First-principles data

restructured amorphous Si3N4 with fluorine and NH, one impact of a neutral 25 eV Br atom, incident along the normal, on a line that passes 1.77 Å from H 0.7 Å above the top and 1.30 Å from N at the top, slab at 0 K, at the moment of the greatest force on the projectile
functional: r2SCAN+rVV10 on r2SCAN geometries
remark: not checked against measurements; one trajectory, not a mean; a learned potential made the glass
potential energy (relative to the slab at rest and the projectile far away): 9.42 eV

(2×1)-reconstructed silicon (100) surface with one bromine atom bonded to each dimer atom, one impact of a neutral 5 eV F atom, incident along the normal, on a line that passes 0.93 Å from Br 2.1 Å above the top and 0.70 Å from Si at the top, slab at 0 K, at the moment of the greatest force on the projectile
functional: PBEsol on r2SCAN geometries
remark: not checked against measurements; one trajectory, not a mean
potential energy (relative to the slab at rest and the projectile far away): 1.61 eV

clean m-HfO2(-111), one impact of a neutral 25 eV Ar atom, incident at 75° from the normal, on a line that passes 1.67 Å from Hf 0.9 Å below the top and 1.94 Å from O 0.4 Å below the top, slab at 0 K, at the moment of the greatest force on the projectile
functional: RPBE on r2SCAN geometries
remark: not checked against measurements; one trajectory, not a mean
potential energy (relative to the slab at rest and the projectile far away): 4.23 eV

clean TiN(100) surface, one impact of a neutral 25 eV Ar atom, incident along the normal, aimed at a point 0.1 Å from the middle of the widest gap between the top atoms, on a line that passes 1.40 Å from N at the top and 1.58 Å from N at the top, slab at 0 K, at the moment of the greatest force on the projectile
functional: PBEsol on r2SCAN geometries
remark: not checked against measurements; one trajectory, not a mean
potential energy (relative to the slab at rest and the projectile far away): 13.46 eV

F-bearing amorphous SiO2, rearranged, one impact of a neutral 5 eV Cl atom, incident along the normal, on a line that passes 0.56 Å from F 1.4 Å below the top and 0.92 Å from Si 2.3 Å below the top, slab at 0 K, at the moment of the greatest force on the projectile
functional: r2SCAN+rVV10 on r2SCAN geometries
remark: not checked against measurements; one trajectory, not a mean; a learned potential made the glass
potential energy (relative to the slab at rest and the projectile far away): 2.01 eV

bare Cu(111) slab, one impact of a neutral 5 eV F atom, incident along the normal, on a line that passes 0.71 Å from Cu at the top and 1.90 Å from Cu at the top, slab at 0 K, at the moment of the greatest force on the projectile
functional: r2SCAN
remark: not checked against measurements; one trajectory, not a mean
potential energy (relative to the slab at rest and the projectile far away): 1.62 eV